Calculated properties

At the HSE (32% exact exchange) level, Se in Al48N48 at +0.9% strain shows an energy over the unstrained binaries of -2 meV per cation.

At the HSE (32% exact exchange) level, the O center in Al12Ga36N48 at +1.5% lattice strain shows an energy over the unstrained binaries of 5 meV per cation.

According to HSE (32% exact exchange), the S center in Al40Ga8N48 at −1% lattice strain has an energy over the unstrained binaries of 20 meV per cation.

At the HSE (32% exact exchange) level, Ge-doped Al45Ga1B2N48 shows an energy over the unstrained binaries of 72 meV per cation.

At the HSE (32% exact exchange) level, the C center in Al22Ga24In2N48 at +0.6% lattice strain shows an energy over the unstrained binaries of 27 meV per cation.

According to HSE (32% exact exchange), the Sn center in Al26Ga20B2N48 at −1% lattice strain has an energy over the unstrained binaries of 98 meV per cation.

According to HSE (32% exact exchange), the Sn center in Al16Ga30In2N48 at +0.6% lattice strain has an energy over the unstrained binaries of 23 meV per cation.

At the HSE (32% exact exchange) level, Sn-doped Al44Ga4N48 shows an energy over the unstrained binaries of 3 meV per cation.